Computed values

rev-vdW-DF2//r2SCAN+rVV10 predicts that the reaction [C6H6N]* + HfCl4 → Cl* + [C6H6N]HfCl3 at a full inhibitor layer of aniline (bound by aniline + NH2* → C6H6N* + NH3; 3.8 per nm²) on aminated monoclinic HfO2(001), with 3.8 bridging NH2 and 3.8 bridging OH per nm² (1.06 nm² cell) (remark: not checked against measurements; in the adsorbed product the ligand only bridges to the surface; the slab has a lower form) has a reaction energy (from the separated reactants to the adsorbed products) of 0.00 eV.

transition-state theory on r2SCAN+rVV10 gives the reaction [C2H5S]* + Ru(tmm)(CO)3 → [C2H5S]Ru(tmm)(CO)2* + CO (Ru(tmm)(CO)3 = tricarbonyl(trimethylenemethane)ruthenium) at a full inhibitor layer of diethyl sulfide (bound by Et2S → C2H5S* + C2H5*; 2.2 per nm²), less one molecule per cell, on clean TiN(100) (A = 1.78 nm², P = 10 Pa) (remark: not checked against measurements; a spectator ligand has slipped on or left its metal; an unconfirmed saddle; the separated products may be too high; the top may be a constrained point on the way into the layer; with estimated vibrations) a log10 of the net rate per site in s⁻¹, ignoring competing reactions (150 °C) of -8.0, a log10 of the net rate per site in s⁻¹, ignoring competing reactions (250 °C) of -6.9 and a log10 of the net rate per site in s⁻¹, ignoring competing reactions (350 °C) of -6.2.